Q: What does r²SCAN+rVV10 give for Co_2/H:Ge(100)-(2×1), each dimer atom singly H-capped (lowest-energy structure found, surface reactions included) (remark: it reacts with the surface, and a lower structure may well be missing)?
A: The minimum Co-Co interatomic distance in the cluster is 2.43 Å, the closest contact with a surface H atom is 1.64 Å, the sum of the Bader charges of the cluster atoms is 0.98 e, the μ_spin(cluster), Hirshfeld is 3.3 μ_B and the E_adh (vs. isolated cluster at its as-adsorbed geometry, positive if bound) is 4.52 eV.